Calculated properties

Q: What does HSE06-D3(BJ)//r2SCAN+rVV10 give for the reaction O-H* + HfCp2Cl2 → O-Hf(C5H5)Cl2* + CpH (HfCp2Cl2 = dichlorobis(cyclopentadienyl)hafnium) at a full inhibitor layer of bis(dimethylamino)dimethylsilane (bound by SiMe2(NMe2)2 + H* → SiC4H12N* + C2H7N; 1.7 per nm²) on amorphous HfO2 with 6.7 OH per nm² (1.19 nm² cell) (remark: not checked against measurements; from a constrained structure, not a true saddle; one patch of a glass that a learned potential made)?
A: The ΔE_TS (vs. separated reactants) is 1.78 eV, the energy barrier with respect to the adsorbed state is 2.63 eV and the shift of the transition-state energy by the inhibitor, inhibited less uninhibited surface, each at its best site is 2.62 eV.

Task: estimate the r2SCAN+rVV10//rev-vdW-DF2 result for adsorbed CH3C(C)C(CH)CH3 on the Ru/Si-terminated (110) surface of CsCl-type RuSi (remark: the same calculation in rev-vdW-DF2 missed its lab check).
Answer: formation energy relative to CH4(g) and H2(g) 6.54 eV

Task: estimate the LAK on r2SCAN geometries result for an O atom (bonded to 3 In; 3.27 Å from the defect) at interstitial H (charge -1; as H on metal; nearest metals In at 1.7 Å, In at 2.0 Å, In at 3.0 Å, In at 3.1 Å and In at 3.1 Å) in am-In2O3 (remark: such values missed their lab check; a learned potential made the glass; usually not the lowest form at this charge; includes a lasting rearrangement of the glass).
Answer: C_Q(¹⁷O) 3.36 MHz

Q: What does B3LYP-D4/C-PCM give for the aqueous cleavage of the Si-Cl bond of SiCl(OH)2-Cl by HF2⁻ (3 further explicit waters, etchant at 1 mol/L, associative path) (remark: this method missed its lab check)?
A: The G(top) − G(bottom) at 25 °C for the two points that set the ωB97M-V barrier is 40.5 kJ mol⁻¹.

Task: estimate the r2SCAN+rVV10//rev-vdW-DF2 result for C2(ads) on Ni(111) (remark: the same calculation in rev-vdW-DF2 missed its lab check).
Answer: formation energy relative to CH4(g) and H2(g) 3.83 eV

Task: estimate the r2SCAN+rVV10 result for a top Si atom (originally bonded to 4 O) carrying 2 tfac (the surface has 2 H on its O atoms; tfac = trifluoroacetylacetonate) on amorphous SiO2 with 1.4 free OH per nm² (1.45 nm² cell) (remark: a state may be metastable; another bridge of the slab opens too; one patch of a glass that a learned potential made; the site is in a strained three-membered ring; the surface is metastable, as it has a lower form).
Answer: atoms-in-molecules (AIM) Bader charge of Si 3.36 e, total ligand charge by Bader partitioning -1.69 e, outward displacement Δz of the silicon atom 0.23 Å, minimum Si-surface bond length 1.69 Å and residual coordination number of the Si atom to the surface 2

Task: estimate the ωB97X-D3(BJ) result for the precursor complex in the gas-phase ligand metathesis of AlF3 with Al(CH3)3 giving Al(CH3)F2 and Al(CH3)2F (in the singlet electronic state).
Answer: Al-F bond length (bond that breaks during the reaction) 1.66 Å, Mayer bond index of the Al-F bond that the reaction cleaves 1.08, Al-C bond length (bond that breaks during the reaction) 1.99 Å, Mayer bond index of the Al-C bond that the reaction cleaves 0.90, Al–C separation for the bond created by the reaction 2.23 Å and Al-C Mayer bond order (bond formed by the reaction) 0.46

Task: estimate the PBEsol ΔSCF on HSE06 geometries result for the mean line of the regular Ga atoms inside the β-Ga2O3 in a stack of a-Al2O3/(-201) β-Ga2O3 heterostructure (remark: one small model of the interface; the glass has partly ordered).
Answer: difference of the Ga 2p binding energy from that of gaseous GaCl3 (the solid's counted from the valence band maximum of β-Ga2O3, and the gas's from the vacuum level) -10.38 eV

Q: What does PBE0-D3(BJ) give for gaseous BiMe2(hmds) (hmds: bis(trimethylsilyl)amido)?
A: The magnitude of the dipole moment is 1.40 D, the energy of the highest occupied molecular orbital is -6.29 eV, the calculated frontier orbital energy gap is 5.72 eV, the zero-point energy (ZPE) is 789.4 kJ mol⁻¹, the standard molar entropy S°_m(298 K) is 645 J/(mol K) and the harmonic ν̃ of the most intense IR band is 980 cm^-1.

Q: What does RPBE//r2SCAN+rVV10 give for the etch step (*C)3SiH + O(g) → (*C)3Si• + OH(g) (O• taking H) on 4H-SiC(0001) slab whose top-layer Si atoms are each capped with a single H (cell area 0.98 nm²) (remark: r2SCAN+rVV10 missed its lab check on barriers; no saddle was found; on the hexagonally stacked one of this polytype's two terraces; other bonds change too; semilocal DFT tends to lower or remove radicals' barriers)?
A: The effective barrier (largest energy rise from an earlier to a later state along the pathway, including desorption) is 1.47 eV.

Task: estimate the ωB97M-V//ωB97X-D3(BJ) result for the gas-phase electron-impact dissociative ionization e + W(PF3)3 → W(PF3)2⁺ + PF3 + 2e (remark: not checked against measurements; far from the other functionals; a ground state's spin is unsure).
Answer: E_th (thermochemical, 0 K) 9.73 eV

Task: estimate the rev-vdW-DF2 result for the reaction Sc(Me-amd)Cp2(g) + 3 Al(CH3)3(g) → Al3Sc(s) + 21/5 CpH(g) + 2 HCN(g) + 47/5 H2(g) (Me-amd: N,N'-dimethylacetamidinate) (remark: this method missed its lab check, putting depositions too far uphill).
Answer: electronic contribution to the reaction energy 11.24 eV, Δ_rG at 200 °C, p_i = 1 bar for every gas 3.42 eV, Δ_rG at 300 °C, p_i = 1 bar for every gas 2.17 eV and Δ_rG at 400 °C, p_i = 1 bar for every gas 0.91 eV

Q: What does r2SCAN give for 90° Shockley partials in GaP in F-43m (Burgers vector 1/6⟨112⟩, line along ⟨110⟩, glide plane (111), core structure: glide set, with the single-period reconstruction, dipole array with cores 19 Å apart) (remark: the same calculation in HSE06 missed its lab check; the cell has little or no gap, so it may not be converged)?
A: The highest occupied level relative to the bulk VBM, over both cores (bulk band gap 1.85 eV) is 0.59 eV and the lowest unoccupied level relative to the bulk VBM (over both cores, bulk band gap 1.85 eV) is 0.64 eV.

Task: estimate the ωB97M-V//PBE0-D3(BJ) result for the gas-phase reaction Zr(tBu)(NMe2)3 → Zr(NMe2)3 + tBu (remark: not checked against measurements).
Answer: BDE at 298 K 262.8 kJ mol⁻¹, Gibbs free energy change of the reaction at 298 K and 1 bar 202 kJ mol⁻¹, Gibbs free energy change of the reaction at 500 K and 1 bar 161 kJ mol⁻¹ and Gibbs free energy change of the reaction at 700 K and 1 bar 120 kJ mol⁻¹

Task: estimate the r2SCAN ΔSCF on r2SCAN+rVV10 geometries result for an N atom (bonded to 2 H and C, and to Si of the surface) of intact adsorbed tBuNH2 on clean CoSi2(111) with the surface stacking sequence Si/Co/Si (at a coverage of 0.91/nm²) (remark: its lab check passed, but had no case like this).
Answer: E_B(N 1s) (E_F = 0, calibrated to one experimental line) 400.24 eV

Task: estimate the scalar-relativistic MP2 result for a two-atom system of uncharged Nb and Rh in free space (lowest electronic state found, classical scattering, repulsive part of the potential, vs. center-of-mass energy) (remark: not checked against measurements; less sure, as one determinant describes the pair poorly; far from CCSD(T), as second order isn't enough).
Answer: elastic momentum-transfer cross section Q_m at 100 eV 4.40 Å², elastic momentum-transfer cross section Q_m at 300 eV 2.98 Å², elastic momentum-transfer cross section Q_m at 1000 eV 1.77 Å² and elastic momentum-transfer cross section Q_m at 3000 eV 0.943 Å²

Q: What does HSE06 (partly with r2SCAN force constants) + T-matrix and Boltzmann transport give for a Nb-on-Ga substitution (NbGa) in monoclinic Ga2O3 (q = +2 defect on the Ga(oct) site, excl. free-carrier scattering, directional avg.) (remark: the same calculation in r2SCAN missed its lab check on dopants that give free carriers; the defect's scattering is probably a little low)?
A: The defect density required to reduce the lattice thermal conductivity by 10% at room temperature is 4.9e+19 cm⁻³ and the defect density required to reduce the lattice thermal conductivity by 50% at room temperature is 8.7e+20 cm⁻³.

Q: What does PBEsol give for TiO2 (rutile phase, 8-f.u. supercell, 1 Ti replaced with Hf) ((110) film at +2% biaxial strain, space group Cm, the ideal rutile cell's axes a ≤ b) (remark: not checked against measurements; functionals disagree on whether it's polar; for one orientation of the dopants; the cell is polar, so this may be a frozen ferroelectric's response; undoped rutile TiO2 comes out much too soft; includes local shifts around the defects)?
A: The ionic polarization P_ion (nominal charges) is 10.5 μC cm⁻².

Task: estimate the optB88-vdW//r2SCAN+rVV10 result for isopropoxodimethylaluminium adsorbed on a full inhibitor layer of (dimethylamino)trimethylsilane (bound by SiMe3(NMe2) → SiC5H14N* + ½ H2; 1.9 per nm²) on bare Ru(0001) (1.57 nm² cell) (remark: not checked against measurements; the inhibitors move aside, over an unknown barrier).
Answer: energy change on adsorption of the intact molecule (negative if bound) -1.13 eV

Q: What does r2SCAN+rVV10 give for Hf0.25Zr0.75O2 with the monoclinic P21/c structure, Y acceptors on 12.5% of the cation sublattice, O-site vacancies (3.12%) providing charge compensation (zero external stress, random alloy modelled by one Zr21Hf7Y4O62 SQS)?
A: The ECN of Y is 6.6, the average bond distance of Y to its bonded neighbors is 2.276 Å, the ECN of Zr is 6.5, the average bond distance of Zr to its bonded neighbors is 2.135 Å, the ECN of Hf is 6.5 and the average bond distance of Hf to its bonded neighbors is 2.121 Å.

Task: estimate the a collision-limit estimate on PBE0-D3(BJ) result for the gas-phase reaction Ga(dmp) → Ga + dmp (dmp: 3-dimethylaminopropyl) (remark: not checked against measurements).
Answer: maximum possible log10 k∞ at 200 °C, k∞ in s⁻¹ -13.5, maximum possible log10 k∞ at 300 °C, k∞ in s⁻¹ -8.1 and maximum possible log10 k∞ at 400 °C, k∞ in s⁻¹ -4.3

Task: estimate the r2SCAN ΔSCF on r2SCAN+rVV10 geometries result for a C atom (bonded to 3 H and O; one of 3 alike) of gaseous trimethoxo(pentamethylcyclopentadienyl)titanium (Ti(C5Me5)(OMe)3) (gas phase, single molecule).
Answer: vacuum-referenced C 1s core-level binding energy calibrated against one experimental peak 291.47 eV, C 1s BE shift from C with 4 bonded H neighbors in CH4 vapor 0.63 eV, C 1s BE shift, initial-state part (reference: C bonded to 4 H in gas-phase CH4) 1.49 eV and screening contribution to the C 1s binding energy shift with respect to C bound to 4 H atoms in gaseous CH4 -0.86 eV

Task: estimate the r2SCAN on r2SCAN+rVV10 geometries result for 2H-MoSe2 (P63/mmc) substitutionally doped with tantalum to 6.7×10²⁰ cm⁻³ (4.17% of the molybdenum sites) (bulk layered material, ordered neutral dopants, lattice constants fixed at pristine r2SCAN+rVV10 values, SOC neglected) (remark: the same calculation in HSE06 missed its lab check).
Answer: conductivity effective mass along c for the undoped host with rigid bands at the same hole concentration 1.31 mₑ and Drude optical mass transverse to c for the rigid valence bands of the undoped host with the same number of holes 0.895 mₑ

Q: What does r2SCAN+rVV10 give for the reaction Si-CH3 + NH3 → Si-NH2 + CH4 of one molecule with one Si-CH3 bond in organosilicate glass (SiCOH) with one methyl group to three Si (modelled as Si30C10O55H30) (mean over 3 typical bonds) (remark: this method missed its lab check on reaction energies; the glass is a bond-switching model)?
A: The E_products − E_reactants (free molecule and empty glass as reactants, byproduct removed to the gas phase) is -0.67 eV.

Q: What does B2GP-PLYP-D3(BJ)//ωB97X-D3(BJ) give for the gas-phase dissociative electron attachment e⁻ + InMeI2 → InMeI⁻ + I (remark: not checked against measurements)?
A: The E_th (thermochemical, 0 K) is 0.64 eV.

Task: estimate the r2SCAN+rVV10 result for a single copper adatom supported on monolayer SnS2 in the 1T phase (remark: this method missed its lab check on metal adatoms).
Answer: adsorption energy relative to the free atom (negative = bound) -3.172 eV

Task: estimate the RPBE ΔSCF on r2SCAN+rVV10 geometries result for an Al atom (bonded to 3 C, and to 3 Mo of the surface) of intact adsorbed AlEt3 on pristine molybdenum (110) substrate (at a coverage of 0.89/nm²) (remark: its lab check passed, but had no case like this; its calibration, in a metal, may not carry over; at best metastable, as a reacted form is lower).
Answer: E_B(Al 2p3/2) (E_F = 0, calibrated to one experimental line) 72.04 eV

Q: What does r2SCAN-D4//ωB97X-D3(BJ) give for the electron-induced loss of a singly charged fluorine cation from gas-phase NbF5(OH2) leaving neutral NbF4(OH2) and 2 free electrons (remark: not checked against measurements)?
A: The E_th (thermochemical, 0 K) is 23.15 eV.

Q: What does LDA give for a perovskite cell of 8 SrTiO3 units with 4 of its strontium atoms replaced by calcium (one quasi-random cell, (001) film at -2% biaxial strain, space group P42mc, pseudocubic axes a ≤ b, single domain at 0 K and fixed strain) (remark: the same calculation in r2SCAN+rVV10 missed its lab check; the perovskite cell's tilts and polarity may come from its cation order; for one orientation of the dopants; the cell is polar, so this may be a frozen ferroelectric's response; omits the quantum motion that keeps real SrTiO3 non-polar)?
A: The mean static relative permittivity is 56.3, the out-of-plane static dielectric constant is 37.8, the static k-value in the a direction is 65.6, the total (electronic + ionic) dielectric constant along b is 65.6 and the static dielectric tensor component ε_cc is 37.8.

Q: What does transition-state theory on r2SCAN+rVV10 give for one H2 molecule in organosilicate glass (SiCOH) with 25% of its bridges as Si-CH2-Si (Si32C16O48H32 model) (in the limiting constriction of one cell, whose centre lies 1.87 Å from the nearest atom of the undistorted network, shortest contact 1.93 Å for H···H) (remark: not checked against measurements; the glass is a bond-switching model; uncertain by an order of magnitude or more; a real film may be far more permeable)?
A: The cell-specific log10 permeability (mol/(m s Pa), dilute gas, T = 25 °C) is -14.7, the cell-specific log10 permeability (mol/(m s Pa), dilute gas, T = 200 °C) is -13.8 and the cell-specific log10 permeability (mol/(m s Pa), dilute gas, T = 400 °C) is -13.3.

Q: What does LDA on r2SCAN+rVV10 geometries give for an unsupported (111) nanosheet comprising 5 cationic layers of orthorhombic Pca21-Hf0.5Zr0.5O2 (polarization along c, alternating Hf/Zr cation planes, biaxially strained by +3%, bare surfaces) (remark: not checked against measurements; includes the effect of the field from its faces' net charge)?
A: The surface excess energy per unit area, averaged over both sides and referenced to the equally strained crystal is 1.545 J m-2 and the energy relative to the unstrained bulk monoclinic (P21/c) phase is 602.6 meV per cation.

Q: What does optB86b-vdW on r2SCAN geometries give for Mn diffusing by the vacancy mechanism in Ta2N in P-31m (Ta-site substitutional–vacancy pair, vacancy also on the Ta site) (remark: not checked against measurements)?
A: The E_b(solute–vacancy), with E_b > 0 for attraction is 0.27 eV.